r2SCAN meta-GGA run on Mn diffusion along the coincidence interface of Cu(111) with N-terminated wurtzite AlN(000-1), matched at 13:9 surface cells, rotated by 13.9°, AlN strained by -2.2% and -2.2% (remark: this method missed its lab check; an idealized interface; the cell's two interfaces act on each other across the thin layer) finished: relative energy of substitutional Mn, referenced to the most stable Mn state there = 0.00 eV, excess energy of the Mn_Cu–V_Cu defect complex over the most favorable Mn state there = 0.44 eV